When the reaction O-Si(SiCl3)Cl2* + H2O → O-Si(SiCl3)Cl(OH)* + HCl (co-reactant's ligand exchange; following O-H* + Si2Cl6 → O-Si(SiCl3)Cl2* + HCl; the grafted Si is bonded to one O of the surface; SiCl3 = trichlorosilyl) on alpha-cristobalite SiO₂ (101) surface, single silanol coverage 4.9 /nm² (1.63 nm² cell) is calculated with transition-state theory on RPBE//r2SCAN+rVV10 (remark: r2SCAN+rVV10 missed its lab check on barriers), the log rate (base 10, s⁻¹ per free site) with the gas at 1 Torr as the initial state, at 100 °C is -2.9, the log rate (base 10, s⁻¹ per free site) with the gas at 1 Torr as the initial state, at 200 °C is -1.9, the log rate (base 10, s⁻¹ per free site) with the gas at 1 Torr as the initial state, at 300 °C is -1.2 and the log rate (base 10, s⁻¹ per free site) with the gas at 1 Torr as the initial state, at 400 °C is -0.7.

We ran PBEsol (partly with r2SCAN force constants) + T-matrix and Boltzmann transport on F substituting for N (F_N) in cubic BN (neutral, 1e20 defects/cm³) (remark: the same calculation in r2SCAN missed its lab check; from a small supercell, whose images affect the defect strongly; rough, as a distortion around the defect is nearly unstable) and found that its drop in κ_lat at T = 300 K is 55 % and its additional thermal resistivity at 300 K is 1.4 m K/kW.

We ran r2SCAN molecular dynamics on one impact of a neutral 25 eV F atom on clean (0001)-oriented ruthenium surface (incident along the normal, aimed at a point 0.1 Å from the highest Ru atom, on a line that passes 0.10 Å from Ru at the top and 1.48 Å from Ru 2.0 Å below the top, slab at 0 K, at the moment of the greatest force on the projectile) (remark: one trajectory, not a mean) and found that its F_net on the projectile is 123.4 eV/Å, its nearest-neighbour projectile–Ru separation dNN is 1.17 Å, its vertical distance of the projectile below the host's top atom (negative above it) is -1.14 Å and its projectile kinetic energy is 1.35 eV.

When the 96 O atoms in low-density amorphous InGaZnO₄ (5.53 g/cm³) (defect-free, quenched sample 8) is calculated with r2SCAN meta-GGA (remark: not checked against measurements; a learned potential made the glass), the mean O 1s core-level binding-energy shift in the initial-state approximation for the 11 sites coordinated by 2 Ga and 1 Zn, referenced to the mean of all O sites is 0.21 eV, the mean O 1s core-level binding-energy shift in the initial-state approximation for the 7 sites coordinated by 1 Ga and 2 Zn, referenced to the mean of all O sites is -0.26 eV, the mean O 1s core-level binding-energy shift in the initial-state approximation for the 4 sites coordinated by 1 Ga and 3 Zn, referenced to the mean of all O sites is 0.24 eV, the mean O 1s core-level binding-energy shift in the initial-state approximation for the 4 sites coordinated by 2 In and 1 Ga, referenced to the mean of all O sites is 0.07 eV, the mean O 1s core-level binding-energy shift in the initial-state approximation for the 3 sites coordinated by 2 In and 2 Ga, referenced to the mean of all O sites is 0.30 eV and the mean deviation of the initial-state 1s binding energy from the all-oxygen average for the 3 oxygen atoms bonded to 2 In, 1 Ga and 1 Zn is -0.14 eV.

When an O atom (bonded to Ru, and to Hf of the surface; one of 2 alike) of intact adsorbed RuO4 on hydroxylated monoclinic HfO2(-111), with 2.3 terminal OH and 2.3 bridging OH per nm² (coverage 0.76 per nm²) is calculated with HSE06 ΔSCF on r2SCAN+rVV10 geometries (remark: not checked against measurements; less sure, as electrons probably drifted into a level that the hole pulls down), the ΔEB(O 1s) relative to Ru-bonded O in RuO₄ gas is -3.63 eV.

We ran DFT (PBEsol) on polar orthorhombic (Pca21) Hf0.5Zr0.5O2 with N on 3.12% of the anion sites and compensating vacancies on 1.56% of the O sites (stress-free, one quasi-random Hf16Zr16O61N2 cell, uniform polarization reversal with the polar and spacer layers swapping roles) (remark: the same calculation in r2SCAN+rVV10 missed its lab check; real films switch at far lower fields) and found that its intrinsic coercive field for forward switching, from the steepest slope of the energy path is 12.5 MV/cm and its intrinsic coercive field from the maximum slope of the switching path, backward is 8.6 MV/cm.

We ran HSE06 on r2SCAN+rVV10 geometries on rock salt AlN with Ca on 8.33% of the cation sites and Ti on 8.33% of the cation sites (stress-free, one quasi-random Al40Ca4Ti4N48 cell) (remark: the same calculation in r2SCAN+rVV10 missed its lab check) and found that its energy relative to the wurtzite phase is 257.1 meV per formula unit.

We ran r2SCAN meta-GGA on hexagonal AlN (P6₃mc) (wurtzite structure, in tension along [2-1-13], other stresses relaxed) and found that its minimum phonon frequency over q-points commensurate with a small supercell at a tensile strain of 22.5% (excluding acoustic modes at Γ, imaginary given as negative) is 2.46 THz.